Formula & Case & Method & Rise of the Mo (at 12.8 fs) [Å] & Rise of the Mo (at 23.74 fs) [Å] & Rise of the Mo (at 38.67 fs) [Å] & Rise of the Mo (at 52.04 fs) [Å] & Rise of the Mo (at 69.43 fs) [Å] & Rise of the Mo (at 88.99 fs) [Å] \\
\hline
initially bare Mo(100), then modified (added S: 10.1 per nm²) & recoil ejection of Mo from the surface, kick along the outward normal to the Mo atom, which has 9 Mo-Mo and 4 Mo-S bonds to the surface and lies 1.56 Å below the highest atom, 0.79 nm² cell at 0 K, one trajectory after a recoil of 11.1 eV & r2SCAN molecular dynamics & 0.59 & 1.03 & 1.56 & 2.01 & 2.54 & 3.08 \\